pre-reactive complex for the protonolysis reaction Ta(CH₃)₃Cl₂ + CH₃SH → Ta(CH₃S)(CH₃)₂Cl₂ + CH₄ in the gas phase, singlet state
functional: PW6B95-D3(BJ)//ωB97X-D3(BJ)
remark: not checked against measurements
ΔH_298 with respect to the isolated reactants: -23.3 kJ mol⁻¹

the reactant complex of the gas-phase protolysis NiCl2 + CH3C(O)OH → Ni(CH3C(O)O)Cl + HCl, triplet
functional: PBE0-D3(BJ)//ωB97X-D3(BJ)
remark: not checked against measurements
ΔH_298 with respect to the isolated reactants: -110.5 kJ mol⁻¹